First-principles data

At the HSE06 on r²SCAN+rVV10 geometries level, an unsupported (001) nanosheet comprising 8 cationic layers of m-HfO2 (P21/c) (adsorbate density 2 H2O/26 Å² on each face) (remark: not checked against measurements; sensitive to the arrangement of H; the k-mesh can miss a band edge) shows an E_vac − E_CBM(bulk) averaged over both faces of 1.34 eV. According to r2SCAN, substitutional W solute on the Rh site at a coherent (111) twin boundary in Rh [Fm-3m] (remark: this method missed its lab check) has a change in fault energy per 1% of sites, estimated for a dilute random solid solution of -8.0 mJ/m². At the B3LYP-D4/C-PCM level, the transition state in the aqueous cleavage of the Zr-N bond of Zr(OH)3-NH2 (a cluster model of the oxidised surface of a nitride of Zr) by acid hydrolysis with H3O⁺ (3 further explicit waters, etchant at 1 mol/L, hydrolysis; at this point: Zr-N breaks) shows a Zr–N(leaving group) distance of 3.127 Å and a magnitude of the imaginary wavenumber of 90 cm⁻¹. According to r²SCAN+rVV10, a T-phase (P42/nmc) Hf0.5Zr0.5O2 (100) film with 8 layers of metal ions and vacuum on both sides (indices based on a 3.6 × 3.6 × 5.2 Å unit cell, alternating Hf/Zr layers, 3 NH substituted for O per 37 Å² on each side) (remark: not checked against measurements) has a parent-crystal ΔE vs. bulk monoclinic (P21/c) of 94.5 meV per cation. At the r²SCAN+rVV10 level, a shorted capacitor of tetragonal (P4mm) BaTiO3 (001) between VN(001) electrodes (17 cation planes thick, ending in TiO2, rock-salt VN strained to fit the film, abrupt single-domain model) (remark: this method missed its lab check; carriers spilled into the film in r2SCAN+rVV10, so barriers and fields reflect a pinned band edge, not the interface; includes any change in the interface's bonding) shows a change in electron barrier height on polarisation reversal (pointing away from the electrode minus towards it) of 0.10 eV, an electron barrier for polarization away from the electrode minus that for polarization toward it, with the difference scaled to a thick film of 0.11 eV and an effective screening length of the metal–ferroelectric interface of 0.014 Å. At the RPBE//rev-vdW-DF2 level, NH* + O* → OH* + N* on an Al/Sc-terminated Al3Sc(111) slab shows an activation energy relative to the separately adsorbed reactants of 1.71 eV. At the r²SCAN+rVV10 on r²SCAN geometries level, rhodium interstitial in amorphous HfO2 (charge +1, Fermi level at the gap centre, ⟨lowest-energy site⟩ averaged over the simulation cells) (remark: not checked against measurements; a learned potential made the glass; the glass settled further in some cells) shows a solution energy relative to bulk Rh of 1.55 eV and a dissolution energy with respect to a free Rh atom of -4.23 eV. According to LAK + Boltzmann transport with a constant mean free path, CrSi2-type HfSn2 (DFT-r2SCAN optimised crystal structure) (remark: not checked against measurements) has a Δρ_⊥/ρ_0 (orbital, averaged over three axes, Bλ = 100 T·nm) of 1.1 %, a Δρ_⊥/ρ_0 (orbital, averaged over three axes, Bλ = 1000 T·nm) of 43 %, a longitudinal Lorentz-force magnetoresistance Δρ/ρ_0 (three-axis mean, B × mean free path = 100 T nm) of 0.73 % and a longitudinal Lorentz-force magnetoresistance Δρ/ρ_0 (three-axis mean, B × mean free path = 1000 T nm) of 20 %. According to r²SCAN-D4/SMD//B3LYP-D4, the aqueous cleavage of the Si-O bond of Si(OH)2-O in the ring Si(OH)2O(Si(OH)2O)2 (a cluster model of strained SiO2) by acid hydrolysis with H3O⁺ (3 further explicit waters, etchant at 1 mol/L, an alternative to the lowest path found, associative path) (remark: this method missed its lab check; probably too high, as the hydronium must stay beside the bond) has a largest free energy barrier at 25 °C measured from the reactants or any preceding minimum of 85.2 kJ/mol. At the rev-vdW-DF2//r²SCAN+rVV10 level, the reaction Al* + 3 F* + 3 Hhfac(g) → Al vacancy + Al(hfac)3(g) + 3 HF(g) at a top Al atom (originally bonded to 4 F and 2 O) on a-AlOF (with surface reconstruction, 1.39 nm² surface cell) (remark: r2SCAN+rVV10 missed its lab check on which materials etch; one site of one small amorphous model) shows a net reaction energy per atom removed of 3.45 eV. At the rev-vdW-DF2//r²SCAN+rVV10 level, the reaction [C4H12NSi]* + Mo(C6H6)2 → [C4H12NSi]Mo(C6H6)* + C6H6 at a full inhibitor layer of bis(dimethylamino)dimethylsilane (bound by SiMe2(NMe2)2 + H* → SiC4H12N* + C2H7N; 1.8 per nm²), less one molecule per cell, on amorphous Al2O3 with 7.2×10¹⁴ OH/cm² (in-plane cell area 1.11 nm²) (remark: not checked against measurements; an unconfirmed saddle; one patch of a glass that a learned potential made; the slab has a lower form) shows an activation barrier from the adsorbed state of 2.94 eV. At the HSE06 (relaxed in HSE06) level, one added water molecule (whole or as two hydroxyls) in amorphous InGaZnO4 (at a site beside a void where it rests at charge 0 as two hydroxyls, with O bonded to Ga at 1.96 Å, Zn at 2.12 Å, In at 2.40 Å, and O bonded to Ga at 1.98 Å, Zn at 1.99 Å, Fermi level at the conduction band minimum, against water vapour) (remark: a learned potential made the glass; not checked against measurements, and a related check on crystals missed; without dispersion; one site in one model) shows an energy of formation for charge state 0 of -0.79 eV. At the PBEsol level, the band of the N-C stretch of CH2 bonded to C and N (mixed with the N-C stretch of CH3 bonded to N; skeletal bend at Hf bonded to three N and Si; 3 modes per cell) at the reacting site after the step Si-H* + Hf(NEtMe)4 → Si-Hf(NEtMe)3* + HNEtMe on Si(111), with one H on each top Si atom (1.2 nm² cell) (remark: not checked against measurements; the product may have lower forms) shows an infrared intensity per cell for polarization perpendicular to the surface of 3.6 km/mol. According to HSE06, an In atom (bonded to 6 O at 2.06 to 2.42 Å; 0.1 Å into the amorphous InGaZnO4 from the interface) in a stack of amorphous InGaZnO4 capped with amorphous SiO2 (model no. 2) (remark: one small model of the interface) has a ground-state IAO charge of In of 1.26 e. According to r2SCAN, an O atom (bonded to 3 Ga; 3.50 Å from the defect) at interstitial H (charge -1; as a hydroxyl; nearest metals In at 2.6 Å, In at 2.8 Å, Ga at 2.9 Å, Ga at 3.0 Å and Ga at 3.4 Å) in a-In-Ga-O (cation ratio In:Ga = 1:2) (remark: such values missed their lab check; a learned potential made the glass; metals trap two of the electrons, and in HSE06 such forms are almost never as stable as charge +1) has a NQCC C_Q for ¹⁷O of 6.12 MHz and a η_Q of 0.13. According to PBEsol, wurtzite-structure GaN with 4.17% of its cation sites occupied by La (zero stress, one Ga46La2N48 SQS supercell, best unconstrained minimum-energy path found for switching 48 f.u.) (remark: not checked against measurements) has a ferroelectric switching barrier of 100.5 meV per formula unit. According to PBE0-D3(BJ)//ωB97X-D3(BJ), the gas-phase dissociation ZnEt2(SMe2) → ZnEt2 + Me2S (remark: not checked against measurements) has a bond strength (BDE, 0 K) of 0.31 eV. At the r²SCAN+rVV10 level, the reaction O-[C5H13O2Si]* + HfI4 → O-HfI3* + [C5H13O2Si]I at a full inhibitor layer of trimethoxy(propyl)silane (bound by Si(nPr)(OMe)3 + H* → SiC5H13O2* + CH4O; 2.8 per nm²) on amorphous SiO2 with 4.1×10¹⁴ OH/cm² (in-plane cell area 1.45 nm²) (remark: an unconfirmed saddle; one patch of a glass that a learned potential made; the slab has a lower form) shows a d_TS(Si–I), reacting atoms of 3.66 Å, a d_TS(Hf–O), reacting atoms of 2.25 Å, a d_TS(Si–O), reacting atoms of 2.47 Å and a d_TS(Hf–I), reacting atoms of 2.81 Å. At the r²SCAN+rVV10 level, the etch step (*N)2(*NH)SiBr + H2O(g) → (*N)2SiBr(OH)···*NH2 (H2O adding across the Si-N back bond (to *NH)) on β-Si3N4(0001) surface with 6.0 NH2 groups and 6.0 NH groups per nm² (A_cell = 1.50 nm²) (remark: charges from the smooth valence density) shows a Bader effective charge of the reacting Si atom at the reaction's saddle point of 2.97 e, a Bader effective charge of the reacting N atom at the reaction's saddle point of -1.94 e, a Bader effective charge of the reacting O atom at the reaction's saddle point of -1.37 e and a Bader effective charge of the reacting H atom at the reaction's saddle point of 0.58 e. At the r²SCAN-D4//ωB97X-D3(BJ) level, F⁻ formation from gaseous SiHF3 by electron-induced ion-pair dissociation, leaving SiHF2⁺ (remark: not checked against measurements) shows a thermodynamic threshold (T = 0 K) of 12.08 eV. According to RPBE ΔSCF on r²SCAN+rVV10 geometries, a surface Mo atom (bonded to 10 Mo, and to O of the adsorbate; 0.1 Å above the adsorbate-free surface's top heavy atom) beside intact adsorbed BuOH on bare Mo(110) (coverage 0.89 per nm²) (remark: its lab check passed, but had no case like this) has a Mo 3d5/2 BE (vs. E_F, one-point calibration to experiment) of 227.88 eV and a Mo 3d5/2 binding energy shift relative to the substrate peak of -0.02 eV. At the RPBE level, diffusion of Ag atoms along a Σ9 (221)/[1-10] symmetric tilt grain boundary in FCC Ag (remark: the same calculation in r2SCAN missed its lab check) shows an E_m of the Ag vacancy along [1-10] of 0.17 eV, an E_m of the Ag vacancy along [11-4] of 0.17 eV and a migration energy of the Ag self-interstitial atom (SIA) in the [1-10] direction of 0.29 eV. At the a collision-limit estimate on CCSD(T)//PBE0-D3(BJ) level, the gas-phase reaction RhCp(C2Me2)(CO) → RhCp(C2Me2) + CO (C2Me2: 2-butyne) (remark: not checked against measurements) shows a maximum possible log10 k∞ at 200 °C, k∞ in s⁻¹ of 4.9, a maximum possible log10 k∞ at 300 °C, k∞ in s⁻¹ of 7.1 and a maximum possible log10 k∞ at 400 °C, k∞ in s⁻¹ of 8.6. At the r2SCAN level, GaAs (F-43m) with 6.25% of the Ga atoms replaced by Ge (1.4×10²¹ cm⁻³) (neutral dopants in a periodic supercell, undoped r2SCAN lattice parameters, without SOC) (remark: not checked against measurements) shows a dopant-induced shift of the lowest CBM sublevel of -0.254 eV, a spectral weight of the lowest CBM-derived level of 88 %, a ΔE_C on doping, 2nd-lowest sublevel of the split edge of 0.621 eV and a spectral weight of the second-lowest level formed by splitting of the conduction band edge E_c of 10 %.